Simulation summary

With rev-vdW-DF2, we obtain for the Ru(acac)2(CO)2* → Ru(CH3C(O)CHC(CH2)O)(acac)(CO)2* + H* step on ruthenium (0001) bearing 15.7 adsorbed Zn atoms per nm² (1.59 nm² cell, acac: acetylacetonate) (remark: this method missed its lab check on clean surfaces' barriers; it binds differently on the clean surface) a difference in gas-referenced transition-state energy between the covered and clean surfaces (covered − clean) of 3.93 eV.